{"compound": "Ag2In2TeSe3", "space_group": "C2", "system": "Ag vacancy, in the growth that favours it most", "method": "r2SCAN+rVV10 with HSE06 band edges", "E_form at the VBM (q = 0) [eV]": 0.83, "E_form at the VBM (q = -1) [eV]": 0.88}